Computed values

Within DFT (r2SCAN), Sc solute at the Σ7(21-30)[0001] STGB in hcp Ru (1 solute atom per 0.61 nm²) (remark: not checked against measurements; the host has moments that may be an artifact) is found to have a FS segregation energy with the solute staying at the site exposed by cleavage, substitutional site in bulk Ru as zero (negative = bound) of -1.89 eV.